First-principles data

| Formula | Space group | Case | lab value | Theory | Remark | Result |
|---|---|---|---|---|---|---|
| perovskite lanthanum indate | - | (001) surface, 11.5 Å thick film | - | PBE | - | surface energy γ 1.01 J/m^2 |
| Sn3GeHfSiN8 | #6 | - | - | HSE06@PBE | - | calculated E_g 2.09 eV |
| LaGa2 | #191 | (10-11) surface, 5.7 Å thick film | - | PBE | - | surface energy γ 0.83 J/m^2 |
| GeSnSiN4 | #6 | - | - | PBE | doubtful: it includes the strain energy of another functional's geometry | ΔE_mix vs. Pm GeSi2N4 and Pm GeSn2N4 36.72 meV/atom |
| B2 AlNi | Pm-3m | (110) surface, 10.2 Å film | - | LDA | - | density of states within about 0.2 eV of the Fermi energy 0.482 states/eV per atom |
| TiPtSe4 | #164 | Sb atom occupying a Ti lattice site, 1 out of 4 | - | GFN1-xTB (tight binding) | - | density of states within about 0.4 eV of the Fermi energy 0.832 states/eV per atom |
| TaTi3N4 | P-3m1 | neutral Ta vacancy, 32-atom cell | - | optB88-vdW | - | density of states within about 0.4 eV of the Fermi energy 0.593 states/eV per atom |
| SiGe | #166 | (0001) surface, 12.8 Å slab, dangling bonds saturated with H | - | PET-OMat-S (machine-learned potential) | - | excess energy per unit surface area vs. the bulk and free H2 molecules 0.209 J/m^2 |
| Hf3Sb2S3 | #189 | (10-10) surface, 18.8 Å thick film | - | PBEsol | - | calculated E_g 0.00 eV |
| MgSnBi2 | #160 | Sb atom occupying a Sn lattice site, 1 out of 7 | - | r2SCAN | doubtful: it includes the strain energy of another functional's geometry | substitutional energy 0.32 eV |
| Pb3S2Se | #12 | - | - | PET-MAD-S 1.6 (machine-learned potential) | - | compression modulus 53 GPa |
| In2GaAlAs2N2 | #6 | - | - | PBEsol | doubtful: it includes the strain energy of another functional's geometry | formation energy per atom -0.19 eV atom⁻¹ |
| TaNbSi4 | #3 | Al atom occupying a Si lattice site (site 1 of 8), 4.17% Al substitution | - | r2SCAN | - | cell parameter a 4.794 Å; b-axis length 8.295 Å; lattice constant c 6.588 Å; mean dopant–neighbour distance over the 14 closest atoms 2.857 Å; volumetric strain based on volume per atom 0.501 % |
| BiSbSeTe2 | P1 | neutral Sb vacancy (next to 4 Se and 2 Te), 30-atom cell | - | PBE+D3(BJ) | - | calculated highest occupied to lowest unoccupied eigenvalue gap 0.000 eV |
| Ga2AlSbAs2 | #44 | (100) surface, 8.3 Å thick film | - | revTPSS | doubtful: it includes the strain energy of another functional's geometry | surface energy γ 0.57 J/m^2 |
| Zr3CN | R3c | S substituting for C, 25% S | - | PBE | - | density of states within about 0.4 eV of the Fermi energy 0.547 states/eV per atom |
| HfZr3O8 | P-4m2 | N substituting for O (site 2 of 4), 12.5% N | - | r2SCAN | - | total magnetic moment per cell 1 μB; largest single-site spin moment (m_max) 0.561 μB |
| Hf2TaC3 | P-3m1 | - | - | PBEsol | - | lowest ω_opt(Γ) (< 0 if imaginary) 106.8 cm⁻¹ |
| Co3NiSi8 | #221 | neutral antisite Ni on the Co sublattice, 24-atom supercell | - | LDA | - | density of states within about 0.4 eV of the Fermi energy 0.234 states/eV per atom |
| Sr2Co2O5 | P4/mmm | Mn substituting for Co (4-fold site), 12.5% Mn | - | PBE | - | density of states within about 0.4 eV of the Fermi energy 0.528 states/eV per atom; spin polarization near the Fermi level -70.25 %; total magnetic moment per cell 22.98 μB; largest single-site spin moment (m_max) 3.454 μB |
| LiGaSSe | #31 | (100) surface, 9.7 Å thick film | - | PBEsol | - | average nearest-neighbor distance ⟨d_NN⟩ 2.339 Å; height difference between the highest and lowest nuclei in the film 8.686 Å; shortest nearest-neighbor distance 2.246 Å |
| InLiO | #123 | Co atom occupying a Li lattice site, 25% Co substitution | - | LDA | doubtful | density of states within about 0.4 eV of the Fermi energy 0.442 states/eV per atom; spin polarization near the Fermi level -53.39 % |
| GeSi3 | C2 | (100) surface, 10.1 Å film, hydrogen-capped | - | PBE | - | CBM depth below vacuum 3.92 eV |
| titanium orthosilicate | #65 | (100) surface, 9.4 Å thick film | - | PBE | - | ionization energy 7.45 eV |
| NiHI | #194 | (11-20) surface, 8.8 Å thick film | - | vdW-DF | - | work function 5.18 eV |
| ScInO3 | #12 | - | - | PBE | - | atomic volume 13.0 Å³/atom |
| bismuth telluride | #166 | two-dimensional structure, 3 layers thick | Bi2Te3 (R-3m): ionisation energy = 5.3 eV (photoemission threshold) | LDA | - | ionization energy 5.12 eV |
| hcp silver | - | (10-10) surface, 7.4 Å thick film | - | revPBE | - | density of states within about 0.2 eV of the Fermi energy 0.286 states/eV per atom |
| gallium selenide | - | neutral missing Se atom in a sheet, 36-atom supercell at -0.8% equibiaxial in-plane strain, gallium-rich environment | - | LDA | doubtful: it includes the strain energy of another functional's geometry | defect formation energy 1.74 eV |
| LiBeBO3 | #2 | (010) surface, 7.9 Å thick film | - | HSE06@PBE | - | calculated E_g 6.24 eV |
| Tl3VSe4 | #217 | I atom occupying a Se lattice site, 1 out of 16 | - | MACE-MPA-0 (machine-learned potential) | - | substitutional energy -0.06 eV |
| CoAgCu | #11 | - | - | EAM (force field) | - | Hill shear modulus 38.83 GPa; polycrystalline Young's modulus (Hill) 106.2 GPa |